First-principles data

Crystal, System, Method, Remark, Cl 2p3/2 binding energy minus that of Cl bonded to Si in gaseous Si2Cl6 [eV]
a-HfO2 with OH coverage of 6.7 nm⁻², "Cl atom (bonded to Si; accepting an H bond from O; one of 2 alike) of intact adsorbed Si2Cl6, adsorbed at an areal density of 0.84/nm²", HSE06 ΔSCF on r2SCAN+rVV10 geometries, "not checked against measurements; one small patch, and a learned potential made the glass; at best metastable, as a reacted form is lower", -3.79